RbKNaAs (space group P63mc), in the RbKNaSb lattice by r2SCAN => lowest optical phonon at the zone centre (negative if imaginary) 41.43 cm⁻¹
Cu2InGaSe2Te2 (space group C2), biaxially strained by -1.5% in the (001) plane by PET-OMAD-S (machine-learned potential) => lowest optical phonon at the zone centre (negative if imaginary) 47.78 cm⁻¹
YAlO2S (space group P4mm), on the lattice of BiAlO2S by MACE-MPA-0 (machine-learned potential) => lowest optical phonon at the zone centre (negative if imaginary) 189.3 cm⁻¹
Hf2ZrSe4Te2 (space group P3m1), at 1 GPa by rVV10 => lowest optical phonon at the zone centre (negative if imaginary) 20.63 cm⁻¹
spinel Ni2GeO4, under 4 GPa by HSE12s => lowest optical phonon at the zone centre (negative if imaginary) 174.9 cm⁻¹
Au3PS4 (space group Pmn21) by HSE06 => lowest optical phonon at the zone centre (negative if imaginary) -52.34 cm⁻¹
COS (space group R3m), under 3 GPa by HSE06+D3 => lowest optical phonon at the zone centre (negative if imaginary) 142.7 cm⁻¹
In5Al2As4P3 (space group R3m), +6.75% shear deformation between [1-100] and [0001] by HSE06 => lowest optical phonon at the zone centre (negative if imaginary) 28.34 cm⁻¹
Al2S2IBr (space group Cm), +3.6% shear deformation between [010] and [100] by PET-OMat-S+D3(BJ) (machine-learned potential) => lowest optical phonon at the zone centre (negative if imaginary) 37.88 cm⁻¹
ZnGeN2 (space group R-3m) by SevenNet-l3i5 (machine-learned potential) => lowest optical phonon at the zone centre (negative if imaginary) -81.44 cm⁻¹
Ba2LiAuAs2 (space group P-6m2), biaxially strained by +1% in the (10-10) plane by PBEsol => lowest optical phonon at the zone centre (negative if imaginary) 62.51 cm⁻¹
MgCu2GeSe4 (space group I-42m), uniaxial strain ∥ [001]: -3% by r2SCAN => lowest optical phonon at the zone centre (negative if imaginary) 58.30 cm⁻¹
VMn2 (space group C2/m), on the lattice of VMo2 by r2SCAN (remark: doubtful) => lowest optical phonon at the zone centre (negative if imaginary) 100.1 cm⁻¹
Ti2PtAl3 (space group R-3m) by HSE06 => lowest optical phonon at the zone centre (negative if imaginary) 87.12 cm⁻¹
SrLaAgCu (space group F-43m) by PET-OMat-S (machine-learned potential) => lowest optical phonon at the zone centre (negative if imaginary) 60.28 cm⁻¹
CdSc2SiN4 (space group I-42m), under 10 GPa by HSE06 => lowest optical phonon at the zone centre (negative if imaginary) 152.4 cm⁻¹
D022 VNi3, biaxially strained by -1.5% in the (001) plane by MEAM (force field) => lowest optical phonon at the zone centre (negative if imaginary) 49.34 cm⁻¹
MgCu2Se2 (space group P-3m1) by r2SCAN => lowest optical phonon at the zone centre (negative if imaginary) 74.03 cm⁻¹
SrPd2GaP (space group I4mm) by r2SCAN => lowest optical phonon at the zone centre (negative if imaginary) 71.04 cm⁻¹
IrAgCuAl (space group F-43m) by LDA => lowest optical phonon at the zone centre (negative if imaginary) 137.1 cm⁻¹
LaRhGa3 (space group I4mm) by PET-OMAD-S (machine-learned potential) => lowest optical phonon at the zone centre (negative if imaginary) 67.41 cm⁻¹
Ba2SeS2 (space group C2/m) by PBEsol => lowest optical phonon at the zone centre (negative if imaginary) 65.88 cm⁻¹, mean electronic relative permittivity 6.348, long-wavelength refractive index (mean over directions) 2.520
V2Rh3 (space group Immm), under 8 GPa by r2SCAN => lowest optical phonon at the zone centre (negative if imaginary) 97.91 cm⁻¹
CrIr (space group Pmma) by PBEsol => lowest optical phonon at the zone centre (negative if imaginary) 107.7 cm⁻¹
SrRu2Si2 (space group I4/mmm) by PBEsol => lowest optical phonon at the zone centre (negative if imaginary) 129.3 cm⁻¹, resistivity from phonons at 300 K (in the basal plane) 24.02 μΩ cm, resistivity from phonons at 300 K (along c) 34.12 μΩ cm, electron-phonon coupling constant λ 0.233, electrons' mean free path at 300 K 10.07 nm
MgHg4STe4 (space group I-4m2), +1.5% biaxial strain in (001), no Poisson relaxation by PBEsol => lowest optical phonon at the zone centre (negative if imaginary) 16.57 cm⁻¹
CaAu2F8 (space group C2/m) by r²SCAN+rVV10 => lowest optical phonon at the zone centre (negative if imaginary) -37.87 cm⁻¹
Ca2BiInS5 (space group Cmc21) by PET-MAD-S 1.6 (machine-learned potential) => lowest optical phonon at the zone centre (negative if imaginary) 35.94 cm⁻¹
Al4BNAs4 (space group R3m) by PET-OMat-S (machine-learned potential) => lowest optical phonon at the zone centre (negative if imaginary) 49.90 cm⁻¹
Cs2ZnSnTe4 (space group I-42m) by vdW-DF-C09 => lowest optical phonon at the zone centre (negative if imaginary) 30.36 cm⁻¹
ordered Sr0.5Ca0.5Au (space group Fm-3m) by r2SCAN => lowest optical phonon at the zone centre (negative if imaginary) 46.20 cm⁻¹, electron-phonon coupling constant λ 0.414, electrons' mean free path at 300 K 8.076 nm
rock-salt InN (space group Fm-3m), +3% uniaxial strain along [110] by HSE06 => lowest optical phonon at the zone centre (negative if imaginary) 218.1 cm⁻¹